{"formula": "NaTi2SbO6", "sg": "P4mm, tetragonal", "xc": "r2SCAN meta-GGA", "first-neighbor distance r(Ti–O) [Å]": 1.70, "first-neighbor distance r(Sb–O) [Å]": 2.13, "first-neighbor distance r(Na–O) [Å]": 2.45}
{"formula": "Tl-2201 (Tl2201)", "sg": "I4/mmm, tetragonal", "xc": "r²SCAN+U", "Cu-site μ_spin magnitude (incl. SOC) [Bohr magnetons]": 0.56}
{"formula": "Ca3NiPt8", "sg": "R-3m", "xc": "r2SCAN meta-GGA", "⟨q_Bader⟩(Ca) [e]": 1.43, "⟨q_Bader⟩(Ni) [e]": 0.07, "⟨q_Bader⟩(Pt) [e]": -0.55}
{"formula": "RhPTe", "sg": "P213, cubic", "xc": "HSE06 hybrid DFT", "computed VBM–CBM gap [eV]": 1.26}
{"formula": "YPt2Ga2", "sg": "P4/nmm", "xc": "r2SCAN meta-GGA", "hyperbolic spectral bandwidth Δ(ħω) [eV]": 0.00, "average interband dielectric loss factor ε″ over the 800–2500 nm band": 47}
{"formula": "CaMgSn", "sg": "Pnma, orthorhombic", "xc": "r2SCAN meta-GGA", "volume-normalised absorption cross-section of a small spherical particle in water over 400–700 nm [μm²/μm³]": 9.4, "volume-normalised absorption cross-section of a small spherical particle in water over 700–1350 nm [μm²/μm³]": 1.0}
{"formula": "ytterbium(II) fluoride", "sg": "P42/mnm, tetragonal", "xc": "r2SCAN meta-GGA", "plasma energy [eV]": 1.67, "rms electron group velocity at EF [×10⁵ m/s]": 1.34, "ρλ [×10⁻¹⁶ Ω m²]": 66.0, "ωp,min [eV]": 1.64, "max. plasma freq. [eV]": 1.68, "resistivity–mean free path product along the best axis [×10⁻¹⁶ Ω m²]": 64.2}
{"formula": "C14H15NO2S2", "sg": "P21", "xc": "r²SCAN+rVV10", "mean atomic volume [Å3/atom]": 10.1}